- SrCaV4O8 [C2, monoclinic], element: Sr: harmonic phonons in HSE06 (with PBEsol+U's Born charges) lowest optical phonon at Γ (negative if imaginary) by HSE06 118 cm⁻¹, highest phonon at Γ without the LO shift by HSE06 691 cm⁻¹, lowest phonon among the waves that double the cell (negative if imaginary) by HSE06 63 cm⁻¹, most imaginary phonon (negative, or 0 if there is none) by HSE06 0 cm⁻¹, top of the phonon spectrum by HSE06 723 cm⁻¹, mean phonon frequency by HSE06 360 cm⁻¹
- Ac2MgO4 [I4/mmm, tetragonal], (111) surface: DFT (r2SCAN) surface energy 1.03 J/m²
- CaCu4P2 [R-3m, rhombohedral]: DFT (r2SCAN) volume 14.7 Å³ per atom
- KNb3O6(SeO3)2 [R32, rhombohedral]: r²SCANh, of the electrons alone, at long wavelengths birefringence 0.323, refractive index 1.918
- Cs3VTe4 [P2_13, cubic]: r²SCAN+rVV10 volume 44.9 Å³ per atom
- CaCu2Au3 [P6/mmm]: DFT (PBEsol) bulk modulus 117 GPa
- CaOs2O6 [P4_2/mnm, tetragonal]: DFT (r2SCAN) volume 11.8 Å³ per atom
- Ag6Sn7Ge3P12 [R3, rhombohedral]: DFT (r2SCAN) volume 22.1 Å³ per atom